| compound | symmetry | case | method | result |
|---|---|---|---|---|
| ordered In₀.₇₅Ga₀.₂₅P₀.₂₅As₀.₇₅ | #25 | - | DFT-PBEsol | volume per atom 26.1 Å3/atom |
| RbCuTiN₂ | #115 | -1.6% equibiaxial strain in (110) | PET-OMat-S+D3(BJ) (machine-learned potential) | strain energy per atom 5.047 meV/atom; avg. in-plane stress (+ = tension) -3.243 GPa |
| CoMnCTe | #31 | - | DFT-PBEsol | electronic DOS in a window of about ±0.2 eV centered on the Fermi energy 0.556 states/eV per atom; spin polarization around the Fermi energy -11.64 %; largest local spin magnetic moment μ_spin 1.986 μB |
| SiIn | #186 | - | PW91 | electronic DOS in a window of about ±0.2 eV centered on the Fermi energy 0.516 states/eV per atom; average band velocity magnitude at EF 7.277 10⁵ m/s |